Computed values

Crystal, Case, Method, Remark, a_iso(¹¹⁵In) [MHz], ¹¹⁵In A-tensor principal value (smallest by absolute value) [MHz], Intermediate-magnitude principal value of the ¹¹⁵In hyperfine tensor [MHz], Strongest principal hyperfine coupling to the indium-115 nucleus [MHz]
amorphous InGaZnO4 quenched at 3 K/ps, "In atom (neighbours O at 2.11, 2.12, 2.22, 2.24 and 2.29 Å; nearest metal Zn at 3.00 Å; 4.64 Å from the defect) at an O vacancy (charge +1; the missing O was bonded to 1 In, 1 Ga and 2 Zn; nearest metals Ga at 1.9 Å, Zn at 2.0 Å, Zn at 2.3 Å, In at 2.5 Å and Zn at 3.0 Å)", LAK on r2SCAN geometries, not checked against measurements; a learned potential made the glass; the isotropic part lacks core polarization; this form is never the stable one in HSE06, 151, 147, 147, 160